Ni2TaSi (I4/mmm) / r2SCAN / calculated band gap: 0.00 eV